Computed values

Crystal	Symmetry	System	Theory	Remark	Result
rutile magnesium difluoride	-	Sc dopant on a Mg site	HSE06	-	transition level above valence band (+1/0) 7.68 eV; transition level below conduction band (+1/0) 1.80 eV
Ba₂ZnSi₂O₇	No. 15	excess electron self-trapped as a small polaron	r2SCAN	no self-trapped carrier was found	trapping energy 0.00 eV
CdSn2As2	R-3m	(10-11) surface, ending in half a plane of Cd over Sn	r2SCAN+rVV10	-	tensile surface stress averaged over directions -0.1 N/m
YPd₂Al(101̄1)	No. 194	Al-terminated, with Y beneath and, on the other side, Y-terminated, with Pd beneath	r2SCAN	-	mean surface energy 1.56 J/m²; mean tensile surface stress averaged over directions 0.9 N/m
PdSeO₄ (palladium(II) selenate)	No. 15	F dopant on an O site, site (0.18, 0.08, 0.78), multiplicity 8, Wyckoff letter f	r2SCAN with HSE06 band edges	further charges may be stable	emission width at 300 K (electron capture at charge 0) 0.35 eV
hexagonal rubidium magnesium trifluoride	-	Ho dopant on a Mg site, 2a (0, 0, 0)	HSE06	4f levels left out	transition level above valence band (+1/0) 8.41 eV; transition level below conduction band (+1/0) 0.89 eV
AgCuAl₂Te₄(101)	No. 82	Te-terminated, with Al beneath, from the bulk band edges	r2SCAN+rVV10	-	ionization energy 5.2 eV
ordered GaSb₀.₅P₀.₅	No. 122	Mg dopant on a Ga site, growth conditions giving the lowest defect formation energy	r2SCAN with HSE06 band edges	-	formation energy with Fermi level at valence band top (charge 0) 1.06 eV; formation energy with Fermi level at valence band top (charge -1) 1.09 eV